Within r2SCAN meta-GGA, a neutral thallium monovacancy in K2TlInO4 (space group P2/m, no. 10) (32-atom cell, from the pure elements) is found to have a formation energy of 6.58 eV.
Within r2SCAN meta-GGA, a neutral phosphorus monovacancy (site 1 of 4) in InAlPSb (space group Cm, no. 8) (32-atom cell, from the pure elements) is found to have a formation energy of 2.57 eV.
Within HSE06 hybrid DFT, a neutral gold monovacancy (next to 8 Au and 4 Nb) in NbAu4Ag (space group P4/mmm, no. 123) (24-atom cell, from the pure elements) (remark: doubtful: it includes the strain energy of another functional's geometry) is found to have a formation energy of 1.73 eV.
Within AM05, a neutral selenium monovacancy (site 6 of 7) in Cd7HgSe7Te (space group Cm, no. 8) (32-atom cell, from the pure elements) (remark: doubtful: it includes the strain energy of another functional's geometry) is found to have a formation energy of 2.73 eV.
Within r2SCAN meta-GGA, a neutral phosphorus monovacancy (site 2 of 6) in In6AlP6As (space group R3m, no. 160) (42-atom cell, from the pure elements) is found to have a formation energy of 2.78 eV.
Within HSE06 hybrid DFT, a neutral strontium monovacancy (site 2 of 2) in Sr3Al2SnO9 (space group P-3m1, no. 164) (45-atom cell, from the pure elements) (remark: doubtful: it includes the strain energy of another functional's geometry) is found to have a formation energy of 10.74 eV.
Within PET-OMat-S (machine-learned potential), a neutral nickel monovacancy in Mo2NiAl5 (space group P4/mmm, no. 123) (32-atom cell, from the pure elements) is found to have a formation energy of 1.16 eV.
Within MS1, a neutral Co-on-Nb antisite in NbCo4Cu (space group F-43m) (24-atom cell, from the pure elements) (remark: doubtful: it includes the strain energy of another functional's geometry) is found to have a formation energy of 1.59 eV.